tetragonal Zn4Se2TeS(100) surface (I-42m), t_film = 11.4 Å / r²SCAN / IP 4.82 eV
tetragonal SnPbSe2 (P4/nmm) / PBEsol (remark: doubtful: it includes the strain energy of another functional's geometry) / formation energy per atom -0.48 eV per atom
diamond-cubic Ge (Fd-3m), (311) surface, 5.2 Å film, hydrogen-capped / PET-OMat-S (machine-learned potential) / surface energy γ relative to the bulk crystal and gas-phase H2 0.376 J/m2
InGaN2 (P3m1), (11-20) surface, 8.4 Å film / PET-MAD-S 1.6+D3(BJ) (machine-learned potential) / E_surf 1.62 J/m2
Al, (111) film, about 12 Å thick, with Cu for the outermost Al / LDA / work function Φ 4.99 eV
hexagonal AlCdY3S7 (P63) / PBEsol / a-axis length 9.570 angstrom / unit cell dimension c 6.181 angstrom / density 4.272 g/cm³ / avg. NN distance r_NN 2.487 angstrom / average nearest-neighbor distance around Al (CN = 4) 2.253 angstrom
rhombohedral ordered GaTe0.5S0.5 (R3m), 2D slab, 1 ML / rev-vdW-DF2 (remark: doubtful) / IP 5.66 eV
Ni2GeSi (P21), (100) surface, 9.3 Å film / PET-OMat-S (machine-learned potential) / E_surf 0.55 J/m2